Computed values

With DFT-r2SCAN, we obtain for RbHg2GaTe4 (space group I222) (cell parameters taken from RbHg2InTe4) a mean electron mass of 0.24 electron masses.